Task: estimate the PBEsol result for silver cluster containing 5 atoms, supported on rhodium(111) (lowest-energy non-flat-lying structure).
Answer: shortest intracluster Ag–Ag distance 2.74 Å, nearest-neighbour distance to surface Rh 2.70 Å, Bader net charge on the supported cluster (positive = electron-deficient) 0.25 e, cluster net spin magnetic moment from Hirshfeld analysis 0.0 μ_B and E<sub>adh</sub> (vs. isolated cluster at its as-adsorbed geometry, positive if bound) 7.90 eV